We ran r²SCAN+rVV10 on P42/nmc tetragonal HfO$_2$:(Y,H), Y on 3.12% of cation sites, H on 1.56% of anion sites (0 GPa, Hf$_{31}$YO$_{63}$H quasirandom supercell, single configuration) and found that its mean Bader charge of Y is 2.23 e, its mean Bader charge of Hf is 2.74 e, its mean Bader charge of O is -1.37 e and its mean Bader charge of H is -0.65 e.